We ran DFT-PBEsol on Be3 O4 Zn1 in I-42m, #121 (ε_biax = +1% in the (001) plane) and found that its minimum optical phonon frequency ω_min at the Γ point (imaginary modes negative) is 245.9 cm^-1, its average high-frequency dielectric constant is 3.487, its long-wavelength index of refraction (isotropic average) is 1.867 and its optical birefringence (extraordinary minus ordinary) is -0.008.